Simulation summary

| Compound | Space group | experimental value | Functional | Result |
|---|---|---|---|---|
| monoclinic thorium plutonium sulfide Th2PuS3 | C2/m | - | DFT (r2SCAN) | S 3p orbital occupancy per atom 4.2; centroid of the occupied S 3p PDOS (EF = 0) -5.20 eV |
| tetragonal Ti3Nb2Pd intermetallic | P4/mmm | - | DFT (r2SCAN) | Ti–Pd nearest-neighbor distance 2.77 Å; Ti–Nb nearest-neighbor distance 2.80 Å |
| monoclinic O12 P4 Sb1 | P21 | - | DFT (r2SCAN) | O 2p orbital occupancy per atom 4.8; normalized first moment of the occupied O 2p projected density of states about the VBM -4.49 eV |
| MgIr2B2 | Fddd | - | DFT (r2SCAN) | mean Bader atomic volume of magnesium 6.4 Å^3; mean Bader atomic volume of iridium 22.6 Å^3; mean Bader atomic volume of boron 8.5 Å^3 |
| tetragonal Nb2Ni intermetallic | I4/mcm | - | DFT (r2SCAN) | elastic stiffness constant C11 294 GPa; elastic stiffness constant C12 176 GPa; elastic stiffness constant C13 140 GPa; elastic stiffness constant C33 326 GPa; elastic stiffness constant C44 70.2 GPa; elastic stiffness constant C66 45.5 GPa |
| orthorhombic titanium oxide Ti3O5 | Cmc21 | Ti3O5 (monoclinic, C2/m): density = 4.24 g/cm³ (theoretical density) | r2SCAN+U | shear modulus G 64.4 GPa; elastic modulus 173 GPa; Poisson's ratio ν 0.34; crystallographic density Dx 3.92 g/cc; bulk modulus 178 GPa; universal anisotropy 0.83 |
| AgPu(SO4)2 | C2/m | - | hybrid DFT (HSE06) | calculated minimum direct energy gap 3.72 eV |
| trigonal Ag1 As1 O6 Se1 | P312 | - | DFT (r2SCAN) | formation energy relative to the convex hull 42 meV per atom; cohesive energy per atom 3.58 eV/atom; crystallographic density Dx 5.50 g/cc |
| tetragonal Cu2 Ga2 Ir1 Pd1 Ti2 | P-4m2 | - | DFT (r2SCAN) | Pd NQCC (absolute value) 10.0 MHz; maximum palladium nuclear quadrupole resonance (NQR) frequency 3.01 MHz; electric field gradient Vzz at Ga -1.00 ×10²¹ V/m²; EFG asymmetry (Ga) 0.49; Ga NQCC (absolute value) 4.14 MHz; maximum gallium nuclear quadrupole resonance (NQR) frequency 2.15 MHz |
| monoclinic Np1 Rb3 Sb2 Te6 | C2/m | - | r2SCAN+rVV10 shifted to the HSE06 gap | refractive index in the long-wavelength limit 3.02; electronic dielectric constant 9.14; index of refraction at 589 nm 3.87; birefringence Δn at long wavelengths 0.363; birefringence at 589 nm 0.977; threshold energy for direct absorption of 1 per micrometer 2.16 eV |
| monoclinic B5 Gd1 Ni1 O10 | P21/c | - | r2SCAN+U shifted to the HSE06 gap | refractive index in the long-wavelength limit 1.77; electronic dielectric constant 3.12; index of refraction at 589 nm 1.78; birefringence Δn at long wavelengths 0.041; birefringence at 589 nm 0.043; Abbe number 67 |
| cubic ordered In0.75Al1.25O3 | Ia-3d | - | DFT (r2SCAN) | elastic stiffness constant C11 300 GPa; elastic stiffness constant C12 126 GPa; elastic stiffness constant C44 101 GPa |